Simulation summary

r²SCAN (VASP, relaxed) predicts that the Se-on-Si defect in atomic layer 1 (site 1, next to 4 Si atoms) of the Si/amorphous Ti₀.₃₃Si₀.₆₇ junction, sample 3 has a ΔE_seg (bulk reference) of -0.96 eV, an n-SBH change of -0.444 eV and a V_doped − V_undoped of 6.36 Å^3.

r²SCAN (VASP, unrelaxed) gives the B-on-Si defect in atomic layer 4 (site 1, next to 4 Si atoms) of the Si/amorphous Ti₀.₅₀Si₀.₅₀ junction, sample 1 a ΔE_seg (bulk reference) of -0.706 eV and an n-SBH change of 0.643 eV.